r²SCAN gives a neutral U-on-Ni antisite in UNi₄Al (F4̄3m) (24-atom supercell) a density of states within about 0.4 eV of the Fermi energy of 1.190 states/eV per atom.